At the r2SCAN level, PbHfN2 (P4/nmm) shows a hole eff. mass (directional harmonic avg.) of 0.281 mₑ.

According to PBEsol, La3Y2LuO9 (P3m1) (-0.75% equibiaxial strain in (10-10)) (remark: doubtful) has a hole eff. mass (directional harmonic avg.) of 3.868 mₑ.

At the SCAN+rVV10 level, CaMnCl6 (R-3) (remark: doubtful) shows a hole eff. mass (directional harmonic avg.) of 1.982 mₑ.

According to r2SCAN, RbAuCl4 (P21/c) has a hole eff. mass (directional harmonic avg.) of 2.908 mₑ.

According to LDA (VWN), YSeCl (Pmmn) (remark: doubtful) has a hole eff. mass (directional harmonic avg.) of 0.657 mₑ.

According to r²SCAN+rVV10, GeClBr (C2/m) (at 2 GPa) (remark: doubtful) has a hole eff. mass (directional harmonic avg.) of 1.323 mₑ.

According to rVV10, C5H16N2O10P2 (P-1) (at a pressure of 1 GPa) (remark: doubtful) has a hole eff. mass (directional harmonic avg.) of 7.537 mₑ.

According to PBEsol, CdHg2Zn2S5 (R3m) (at a pressure of 2 GPa) has a hole eff. mass (directional harmonic avg.) of 0.175 mₑ.